formula & space group & system & theory & remark & result \\
\hline
reaction HI* + Cl* → HCl* + I* on Rh(111) & - & - & rev-vdW-DF2 & not checked against measurements & reaction energy (each species adsorbed separately) -0.51 eV \\
the reaction Al(CH3)Cl2* → AlCl2* + CH3* on Al-terminated RuAl(100) & - & - & rev-vdW-DF2 & this method missed its lab check & activation barrier from the adsorbed reactant 1.03 eV; energy of the transition state relative to the gas-phase reactant -1.17 eV \\
Cl-transfer step from adsorbed SiH2Cl to the Mo(321) surface, SiH2Cl* → SiH2* + Cl* & - & - & harmonic transition-state theory on rev-vdW-DF2 & this method missed its lab check on barriers; further bonds break past the saddle & log10 of the forward rate constant in s⁻¹ (200 °C) 11.3; log10 of the forward rate constant in s⁻¹ (300 °C) 11.5; log10 of the forward rate constant in s⁻¹ (400 °C) 11.7; log10 of the backward rate constant in s⁻¹ (300 °C, per site at unit coverages) 1.8 \\
reaction Al(CH3)3* → Al(CH3)2* + CH3* on Al/Ni-terminated NiAl(110) precovered with 4.3 CO per nm² & - & 0.94 nm² cell & rev-vdW-DF2 & this method missed its lab check on clean surfaces' barriers & activation barrier from the adsorbed reactant 0.15 eV; energy of the transition state relative to the gas-phase reactant -0.77 eV; energy of the transition state less that on the clean surface, both relative to the gas 0.01 eV \\
RP-type layered perovskite Ca4Zr3O10 & - & stress-free, space group P21/c & PBEsol & not checked against measurements; the Ruddlesden-Popper cell can't hold tilts that may lower it & lowest zone-center optical phonon (34-atom cell, no LO-TO splitting) 76 cm-1; highest zone-center optical phonon (34-atom cell, no LO-TO splitting) 748 cm-1 \\
(33-62) boundary between twin-related grains of WC in the WC crystal structure & - & - & r²SCAN & - & shortest C-C distance 2.75 Å; shortest C-W distance 2.03 Å; shortest W-W distance 2.59 Å \\
the gas-phase reaction Al(CH3CH(CH3)O)(CH3)2 + Si(NH2)(OSiH3)3 → Al(NHSi(OSiH3)3)(CH3CH(CH3)O)(CH3) + CH4 & - & second reactant: a molecular model of an amino group on oxide; surface modeled: silicon oxynitride & PBE0-D3(BJ)//ωB97X-D3(BJ) & not checked against measurements & activation enthalpy at 298 K (from separated reactants, singlet path) -17.2 kJ/mol \\
H-terminated Si0.5Ge0.5(001)-(2×1) apart from the reaction site & - & reaction Ge2H6(g) → GeH3* + GeH3* (dissociative adsorption) at the two atoms of one dimer (bare Si and bare Si), 2.46 nm² cell & transition-state theory on r²SCAN+rVV10 & this method missed its lab check on barriers; a lower path may exist; one random arrangement of the alloy & log10 of the rate of crossing the barrier in s⁻¹ (from the gas at 1 Torr, per free site, 400 °C) 0.0; log10 of the rate of crossing the barrier in s⁻¹ (from the gas at 1 Torr, per free site, 600 °C) 0.4; log10 of the rate of crossing the barrier in s⁻¹ (from the gas at 1 Torr, per free site, 800 °C) 0.6; log10 of the rate of crossing the barrier in s⁻¹ (from the gas at 1 Torr, per free site, 1000 °C) 0.9; log10 of the rate constant of crossing the barrier in s⁻¹ (from the adsorbed state, 400 °C) 7.6; log10 of the rate constant of crossing the barrier in s⁻¹ (from the adsorbed state, 600 °C) 8.6 \\
surface reaction cyclo[C(CHCH3)CHCHCHCH]* → cyclo[C(CCH3)CHCHCHCH]* + H* over the Si-terminated (111) plane of CoSi2 & - & - & rev-vdW-DF2 & this method missed its lab check & activation barrier from the adsorbed reactant 0.79 eV; energy of the transition state relative to the gas-phase reactant -0.88 eV \\
4H-silicon carbide & - & silver dopant on a silicon site (Ag_{Si}), on the hexagonal site of Si, net spin 2 μB at charge -1 and 1 μB at charge -2 & HSE06 & the spin is unsure & transition level above valence band (-1/-2) 2.01 eV; transition level below conduction band (-1/-2) 1.13 eV \\
W_Nb defect 2.2 Å below the Nb(110) surface & - & - & rev-vdW-DF2 & - & height of W above the clean surface's top atoms -2.26 Å; displacement of W from the lattice site 0.02 Å; distance from W to the nearest Nb 2.74 Å; Bader charge of W -0.70 e; largest displacement of a host atom 0.06 Å \\
β-silicon nitride & P6_3/m & hydrogen–phosphorus defect pair (H_{i}–P_{Si}), net spin 1 μB at charge -1 and 0 μB at charge -2 & DD-r²SCAN & it has rearranged away from the named sites; one charge is never the lowest (negative U); such barriers missed their lab check, and real ones can be far lower & classical capture barrier from the configuration-coordinate curves (electron capture at charge -1) 0.27 eV; Marcus capture barrier (electron capture at charge -1) 0.15 eV; Marcus capture barrier (hole capture at charge -2) 2.30 eV \\